DFT results

AuYS2 (P2/m, monoclinic)
functional: DFT (r2SCAN)
average Au-site bond length (4 nearest neighbors): 2.598 Å

GaAuMgSe3 (Cm, monoclinic)
functional: DFT (r2SCAN)
average Au-site bond length (4 nearest neighbors): 2.655 Å

GaAuSTe (Cc, monoclinic)
functional: DFT (PBEsol)
average Au-site bond length (4 nearest neighbors): 2.868 Å

InAuMg2Se4 (Cm, monoclinic)
functional: hybrid DFT (HSE06)
average Au-site bond length (4 nearest neighbors): 2.695 Å